DFT results

We ran GGA-PBEsol on monoclinic Hf<sub>2</sub>ZrTiSi<sub>4</sub> in Pm and found that its density of states within about 0.4 eV of the Fermi level is 0.323 states/eV per atom.

When trigonal AgCu<sub>3</sub>Au<sub>3</sub>In in P3m1 (2/2 superlattice) is calculated with r²SCAN (remark: doubtful: the k-mesh, or the interpolation on it, may be too coarse), the density of states within about 0.4 eV of the Fermi level is 0.270 states/eV per atom.

We ran GGA-PBEsol on monoclinic MnFe<sub>3</sub>PdNi in Pm (remark: doubtful) and found that its density of states within about 0.4 eV of the Fermi level is 1.036 states/eV per atom, its spin polarisation near the Fermi level is -9.46 % and its largest spin moment on one atom is 2.440 μB.

When trigonal Ag<sub>2</sub>AuIn in P3m1 is calculated with LDA, the density of states within about 0.4 eV of the Fermi level is 0.229 states/eV per atom, the shear modulus (Hill average) is 29.55 GPa, the Young's modulus (Hill average) is 82.00 GPa, the elastic constant C11 is 156.7 GPa, the elastic constant C12 is 110.1 GPa and the elastic constant C13 is 94.62 GPa.

When orthorhombic RuNiPt<sub>4</sub> in Amm2 is calculated with HSE, the density of states within about 0.4 eV of the Fermi level is 0.544 states/eV per atom, the spin polarisation near the Fermi level is -7.03 % and the largest spin moment on one atom is 1.794 μB.

We ran v2-sregTM on cubic Sc<sub>2</sub>RuLi in Fm-3m and found that its density of states within about 0.4 eV of the Fermi level is 0.647 states/eV per atom.

When MgCdScN in P2/m (3 + 3 superlattice) is calculated with HSE, the density of states within about 0.4 eV of the Fermi level is 0.342 states/eV per atom.

We ran WC on hexagonal ScCuSi in P6<sub>3</sub>/mmc and found that its density of states within about 0.4 eV of the Fermi level is 0.487 states/eV per atom.

When HfZrTi2Ge8 in Pmm2 (1 + 1 superlattice) is calculated with r²SCAN, the density of states within about 0.4 eV of the Fermi level is 0.328 states/eV per atom.

When orthorhombic TiCrAu<sub>10</sub> in Pmmm (1/1 superlattice) is calculated with BLYP, the density of states within about 0.4 eV of the Fermi level is 0.588 states/eV per atom, the spin polarisation near the Fermi level is 18.42 % and the largest spin moment on one atom is 3.864 μB.

We ran r²SCAN on hexagonal InCu in P6<sub>3</sub>/mmc and found that its density of states within about 0.4 eV of the Fermi level is 0.417 states/eV per atom.

We ran GGA-PBEsol on monoclinic ZrTaNbN in P2<sub>1</sub>/m (2/2 superlattice) and found that its density of states within about 0.4 eV of the Fermi level is 0.700 states/eV per atom.

We ran rSCAN on tetragonal TaMo<sub>3</sub> in P4/mmm and found that its density of states within about 0.4 eV of the Fermi level is 0.480 states/eV per atom.

We ran rSCAN on MoPt2-type VPt<sub>2</sub> and found that its density of states within about 0.4 eV of the Fermi level is 0.682 states/eV per atom.

We ran r²SCAN on HfCrCu6 in P4/mmm (1 + 1 superlattice) and found that its density of states within about 0.4 eV of the Fermi level is 0.587 states/eV per atom, its spin polarisation near the Fermi level is -4.65 % and its largest spin moment on one atom is 3.801 μB.

We ran GGA-PBEsol on Ti2Cu3Ag3 in Pmm2 (1 + 1 superlattice) and found that its density of states within about 0.4 eV of the Fermi level is 0.645 states/eV per atom.